DFT results

unsupported (101) slab of rutile SnO₂ (space group P42/mnm) containing 2 cation layers, before adsorption by r²SCAN on r²SCAN+rVV10 geometries (remark: not checked against measurements) -> surface energy (mean of both faces) 1.61 J/m², energy relative to the bulk rutile (P42/mnm) phase 1368.1 meV per cation, magnitude of the difference between its faces' vacuum levels 0.00 eV
substrate-free Hf₀.₅Zr₀.₅O₂ film with a thickness of 6 cation layers, cut parallel to the (010) plane of the polar Pca21 crystal, polar axis: c, ordering: alternate Hf and Zr planes, adsorbate loading per face: 3 H₂O per 27 Å² by r²SCAN+rVV10 (remark: this method missed its lab check) -> surface energy (mean of both faces, relative to the crystal and free H2O at 0 K) -0.55 J/m²
freestanding (211)-oriented antipolar Pbca HfO₂ thin film with a thickness of 5 cation layers, Miller indices referred to a 10.0 × 5.2 × 5.0 Å cell, NH substituted for O, 4 per 89 Å² surface cell on each side by PBEsol on r²SCAN+rVV10 geometries (remark: not checked against measurements) -> surface energy (mean of both faces, relative to the crystal and free NH3 and H2O at 0 K) 1.98 J/m², energy relative to the bulk monoclinic (P21/c) phase and free NH3 and H2O at 0 K 594.2 meV per cation, energy of the crystal that it was cut from relative to the bulk monoclinic (P21/c) phase 42.3 meV per cation, energy change from the bare film (per O replaced by NH, taking up NH3 and giving off H2O, negative if favorable) 0.947 eV
freestanding (111)-oriented cubic Fm-3m ZrO₂ thin film with a thickness of 5 cation layers, +3% biaxial strain, clean surfaces, symmetry-constrained by PBEsol on r²SCAN+rVV10 geometries (remark: not checked against measurements; keeps its phase only while its symmetry is held) -> surface energy (mean of both faces, relative to the equally strained crystal) 1.26 J/m², energy relative to the bulk monoclinic (P21/c) phase without strain 575.7 meV per cation, magnitude of the difference between its faces' vacuum levels 0.00 eV